DFT results

[r2SCAN+rVV10] film of Tc(0001) on Zn2PN3(100) (remark: this method failed a lab check: work of separation): work of separation = 2.32 J/m^2